First-principles data

crystal	system	functional	remark	Ga 2p BE shift vs. mean Ga BE of the defect-free film [eV]
amorphous InGaZnO4 of low density (5.53 g/cm³)	Ga atom (with a share of the trapped electrons; neighbours O at 1.87, 1.87 and 1.93 Å; nearest metal In at 2.59 Å; 1.82 Å from the defect) at an O vacancy (charge 0; the missing O was bonded to 3 In and 1 Ga; nearest metals In at 1.5 Å, Ga at 1.8 Å, In at 2.6 Å, In at 2.7 Å and Ga at 3.2 Å)	r²SCAN ΔSCF	not checked against measurements; a learned potential made the glass; includes a lasting rearrangement of the glass	-0.31
Ga2O3 in the amorphous state	Ga atom (with a share of the trapped electrons; neighbours O at 1.85, 1.90 and 1.90 Å; nearest metal Ga at 2.58 Å; 1.67 Å from the defect) at an O vacancy (charge 0; the missing O was bonded to 3 Ga; nearest metals Ga at 1.5 Å, Ga at 1.7 Å, Ga at 2.2 Å, Ga at 3.3 Å and Ga at 3.5 Å)	LAK ΔSCF on r²SCAN geometries	not checked against measurements; a learned potential made the glass	-0.23